Simulation summary

Calculations on substitutional Si on the P site (Si(P)) in zinc-blende boron phosphide (q = -1) with HSE06 yield a distance from Si to B (the 4 nearest B) of 2.00 Å and a stretching force constant between Si and B (the 4 nearest B) of 10.5 eV/Å².
With HSE06, we obtain for interstitial Si (Siᵢ) in c-boron arsenide (q = +2) (remark: from a small supercell, whose images affect the defect strongly) a distance from Si to B (the 4 nearest B) of 2.08 Å, a stretching force constant between Si and B (the 4 nearest B) of 5.2 eV/Å², a distance from Si to As (the 6 nearest As) of 2.54 Å and a stretching force constant between Si and As (the 6 nearest As) of 6.0 eV/Å².
Calculations on Si on N's site in BN [F-43m] (charge +2, 3 unpaired electrons) with r2SCAN yield a distance from Si to B (the 4 nearest B) of 1.88 Å and a stretching force constant between Si and B (the 4 nearest B) of 16.6 eV/Å².